{"compound": "dissociative attachment of a free electron to BBr₂ (gas phase, products BBr⁻ and Br)", "method": "r²SCAN-D4//ωB97X-D3(BJ)", "remark": "not checked against measurements", "thermochemical threshold energy at 0 K [eV]": 2.79}